## hexagonal Al2RhZr6 in P-62m, neutral zirconium on the aluminum site, 27 atoms per supercell
r2SCAN results
density of states N(E) averaged over approximately E_F ± 0.4 eV: 0.947 states/eV per atom

## trigonal Cs3As2Cl9 in P-3m1, potassium replacing cesium (site 2 of 2), K doping level: 16.7%
HSE06 results
lattice parameter a: 7.563 angstrom
lattice parameter c: 9.051 angstrom
mean dopant-site bond length (CN = 12): 3.722 angstrom
relative variation of the volume per atom: -1.302 %

## Y3ScAg2 in P4/mmm, (101) surface, 13.6 Å film
mBEEF results
remark: doubtful: it includes the strain energy of another functional's geometry
surface energy: 1.09 J/m²

## monoclinic strontium dialuminate in C2/c, cadmium replacing aluminum (site 1 of 2), substituted fraction x = 1/16
DD-RSH-CAM results
remark: doubtful
calculated width of the largest electronic gap close to E_F: 5.694 eV
experiment: SrAl4O7 (C2/c): optical gap = 5.11 eV (powder, doped with 15% Dy3+, combustion synthesis, UV absorption)

## orthorhombic indium monosulfide in Pnnm, palladium replacing indium, substituted fraction x = 1/16
PBEsol results
lattice parameter a: 3.990 angstrom
lattice parameter b: 11.03 angstrom
lattice parameter c: 3.917 angstrom
mean dopant-site bond length (CN = 4): 2.480 angstrom
relative variation of the volume per atom: -6.551 %

## Mg2AgGaSe4 in I-42m, (100) surface, 11.9 Å film
HISS results
calculated band-gap energy: 2.28 eV

## tetragonal Al4CuCo2Ru in P4/mmm, neutral cobalt vacancy (site 1 of 2), 32-atom supercell, elemental reference states
optB88-vdW results
remark: doubtful: it includes the strain energy of another functional's geometry
defect formation energy: 0.99 eV

## tetragonal InZnAu14 in P4/mmm
vdW-DF-C09 results
density of states N(E) averaged over approximately E_F ± 0.4 eV: 0.311 states/eV per atom